Simulation summary

Mg2TlSbN4 in Pmn2_1
functional: HSE
volume per atom: 14 Å^3/atom

ZrTeHI in R3m
functional: HLE17
hole conductivity effective mass (directional harmonic mean): 0.749 m0